DFT results

DFT-PBEsol run on Mo8Al3B in P422 finished: mean atomic volume = 14 Å3/atom
PET-OMAD-S (machine-learned potential) run on LaTa2Ru3 in P4/mmm finished: formation energy from the elements = -0.4 eV/atom
DFT-PBEsol run on zinc selenide in R3m, under biaxial strain of +1% in the (0001) plane finished: frequency of the lowest Γ-point optical mode (negative values denote imaginary frequencies) = 42.89 1/cm
DFT (r2SCAN) run on Ca2HfSnO6 in C2/m finished: mass density = 6.192 g/cm^3, average nearest-neighbor distance ⟨d_NN⟩ = 2.110 Å, a = 9.714 Å, unit cell dimension b = 5.683 Å, c lattice constant = 5.624 Å, β (conventional cell) = 125.1 deg